Calculated properties

compound; case; theory; remark; average energy change of the reaction per molecule [eV]; ΔE for re-adding the most weakly bound molecule to the layer [eV]
non-crystalline Si3N4 with 4.3 surface NH2 and 4.3 surface NH per square nanometer; full inhibitor layer of octylphosphonic acid (bound by OctPO3H2 + NH2* → PC8H18O3* + NH3), 1.16 nm² cell, 4.3 molecules per nm²; HSE06-D3(BJ)//r²SCAN+rVV10; "r2SCAN+rVV10 missed its lab check on layers' densities and losses; one patch of a glass that a learned potential made; the slab has a lower form"; -1.78; -1.58
non-crystalline Al2O3 with 7.2 surface OH groups per square nanometer; full inhibitor layer of hexanethiol (bound by HexSH + OH* → C6H13S* + H2O), 1.11 nm² cell, 4.5 molecules per nm²; ωB97M-V//r²SCAN+rVV10; "r2SCAN+rVV10 missed its lab check on layers' densities and losses; one patch of a glass that a learned potential made; the slab has a lower form"; -0.15; -0.28
non-crystalline HfO2 with 6.7 surface OH groups per square nanometer; full inhibitor layer of chlorotrimethylsilane (bound by SiMe3Cl + H* → SiC3H9* + HCl), 1.19 nm² cell, 2.5 molecules per nm²; r²SCAN+rVV10; "this method missed its lab check on layers' densities and losses; one patch of a glass that a learned potential made"; -0.22; -0.06
clean Mo(110); full inhibitor layer of 1,3-diisopropylimidazol-2-ylidene (bound by IiPr → C9H15N2* + ½ H2), 1.54 nm² cell, 2.0 molecules per nm²; r²SCAN+rVV10; this method missed its lab check on layers' densities and losses; -2.94; -2.35
bare TiN(100); full inhibitor layer of benzotriazole (bound by benzotriazole → C6H4N3* + ½ H2), 1.78 nm² cell, 5.0 molecules per nm²; rev-vdW-DF2//r²SCAN+rVV10; "r2SCAN+rVV10 missed its lab check on layers' densities and losses; its electronic state is in doubt"; -1.74; -0.88